Computed values

GGA-PBE predicts that InAlO3 in R32 (-3.6% biaxial strain in the (10-10) plane, other dimensions held) has a mean nearest-neighbour (NN) spacing of 1.935 Å, a shortest bond length from Al to its first coordination sphere of 1.875 Å and a longest Al bond length in the first coordination shell of 1.970 Å.
r²SCAN gives WMoO6 in Pc (+3.6% shear strain between [001] and [010]) a mean nearest-neighbour (NN) spacing of 1.787 Å, a shortest bond length from O to its first coordination sphere of 1.723 Å and a longest O bond length in the first coordination shell of 1.919 Å.
LDA gives Pt$_{2}$NiCd in C2/m (biaxially strained by +1% in the (010) plane, cell otherwise fixed) a mean nearest-neighbour (NN) spacing of 2.674 Å, a shortest bond length from Pt to its first coordination sphere of 2.647 Å and a longest Pt bond length in the first coordination shell of 2.835 Å.
r²SCAN predicts that Pb$_{3}$ZrHf$_{2}$O$_{9}$ in Pmm2 (in the unit cell of Pb$_{3}$ZrTi$_{2}$O$_{9}$) has a mean nearest-neighbour (NN) spacing of 2.090 Å and an average nearest-neighbor distance at the 5-coordinate Hf site of 2.006 Å.
GGA-PBEsol gives Cd$_{4}$Zn$_{2}$S$_{3}$Se$_{3}$ in P3m1 ([11$\bar{2}$0], [0001] shear strain component = +1.5%) a mean nearest-neighbour (NN) spacing of 2.481 Å, a shortest bond length from Cd to its first coordination sphere of 2.509 Å and a longest Cd bond length in the first coordination shell of 2.636 Å.
GGA-PBEsol gives a sheet of SnSSe a mean nearest-neighbour (NN) spacing of 2.626 Å, a thickness excluding van der Waals radii of 3.063 Å, a unit-cell edge length a of 3.725 Å and an average nearest-neighbor distance at the 6-coordinate Sn site of 2.641 Å.
rev-vdW-DF2 predicts that LiAsO2 in P4mm (on the lattice of LiSbO2) has a mean nearest-neighbour (NN) spacing of 1.970 Å and an average nearest-neighbor distance at the 4-coordinate As site of 2.021 Å.
GGA-PBEsol gives MnMoS$_{3}$ in P2$_{1}$/m (in the unit cell of TiMoS$_{3}$) a mean nearest-neighbour (NN) spacing of 2.325 Å and an average nearest-neighbor distance at the 6-coordinate Mn site of 2.365 Å.